DFT results

With r2SCAN+U, we obtain for BaSr₇Cu₃Co₅O₂₄ (space group No. 8) a formation enthalpy of -1.76 eV atom⁻¹.
With r²SCAN, we obtain for Zr₁₂AlSn₃ (space group No. 123) a formation enthalpy of -0.37 eV atom⁻¹.